Within RPBE ΔSCF on r2SCAN+rVV10 geometries, a surface Ru atom (bonded to 6 Al and 4 Ru, and to C and O of the adsorbate; 0.1 Å above the adsorbate-free surface's top heavy atom) beside intact adsorbed EtCOOH on bare RuAl(110) (coverage 1.00 per nm²) (remark: its lab check passed, but had no case like this) is found to have a Ru 3d5/2 chemical shift referenced to the substrate's own Ru 3d5/2 line of 0.46 eV.